First-principles data

With DFT-r2SCAN, we obtain for Mg2In (P-62m) a density of 4.00 g/cm³, an energy above competing phases of -7 meV/atom, a cohesive energy of 2.07 eV/atom and a states at Fermi level of 0.32 per eV per atom.